We ran rev-vdW-DF2 on SiH2Cl2* → SiHCl2* + H* on Co/Si-terminated CoSi(100) with 1.3 iPr-amd per nm² (1.56 nm² cell, iPr-amd: N,N'-diisopropylacetamidinate) (remark: this method missed its lab check on clean surfaces' barriers; it may split as it lands) and found that its reaction barrier measured from the adsorbed reactant is 0.26 eV.
We ran RPBE//rev-vdW-DF2 on the decomposition of CoCl2* to CoCl* + Cl* over silicon-terminated CoSi2(111) with preadsorbed cobalt (5.4 atoms/nm²) (in-plane cell area 1.12 nm²) and found that its reaction barrier measured from the adsorbed reactant is 0.45 eV, its activation barrier for the back reaction starting from separately adsorbed products is 0.21 eV, its apparent activation barrier, referenced to the gas-phase reactant is -2.40 eV and its ΔE_TS relative to the clean surface (gas-phase reference for both) is -0.34 eV.